Calculated properties

DFT-HSE06 predicts that a Si atom occupying a Ge lattice site in wurtzite-derived magnesium germanium nitride (substitution level 1/8) has a cell parameter a of 5.460 Å, a lattice constant b of 6.577 Å, a lattice constant c of 5.140 Å, a mean dopant–neighbour distance over the 4 closest atoms of 1.759 Å and a change in cell volume per atom of -1.373 %.
DFT-PBEsol predicts that La2Pd4ZnHg3 (space group C222) has an electronic density of states near the Fermi level (within about 0.4 eV) of 0.517 states/eV per atom, a highest zone-center phonon frequency of the computed cell of 210.2 cm-1 and a mixing energy relative to LaPd2Zn2 and LaPd2Hg2 in the I4/mmm structure of 0.696 meV per atom.
DFT-r2SCAN predicts that Pt substituting for Ti in L12 TiIr3 (space group Pm-3m) (1 in 8) has an energy of substitution of 3.81 eV.
DFT-r2SCAN predicts that a neutral La vacancy in Ba2La2ZnW2O12 (space group R-3) (38 atoms per supercell) has a mean outward NN displacement Δr around the defect of 0.121 Å and a largest atomic shift in the host crystal of 0.222 Å.
RPA@r2SCAN predicts that Nb3Te (space group Pm-3n) has a heat of formation of -0.26 eV per atom.
DFT (LDA) predicts that HfZrCN (space group I-4m2) has an electronic density of states near the Fermi level (within about 0.4 eV) of 0.245 states/eV per atom.
r2SCAN+rVV10 predicts that a neutral Mo vacancy (site 2 of 3) in Mo3Rh5 (space group Amm2) (32-atom supercell, Mo-rich conditions) has a defect formation energy of 2.19 eV.
DFT-r2SCAN predicts that a neutral Al vacancy (14-fold site) in V2Al3 (space group C2/m) (30-atom supercell, V-rich conditions) has a defect formation energy of 2.42 eV.
PET-OMAD-S (machine-learned potential) predicts that a neutral Ag vacancy in Ba2AgCu (space group R3m) (28-atom cell, from the pure elements) has a defect formation energy of 0.86 eV.
mBEEF gives V3Mo2Sn (space group Cmmm) (remark: doubtful: it includes the strain energy of another functional's geometry) a mixing energy relative to Mo5Sn and V5Sn in the Cmmm structure of -112.7 meV per atom.
DFT-r2SCAN gives the (11-20) surface of RbLiPbCl6 (space group P312) (9.9 Å film) an ionization potential (IP) of 7.25 eV.
PBEsol+DMFT predicts that TiRuAl2 (space group F-43m) has a largest lasting magnetic moment of any d shell in the paramagnetic regime of 0.040 μ_B and a maximum instantaneous local moment of a d shell of 1.614 μ_B.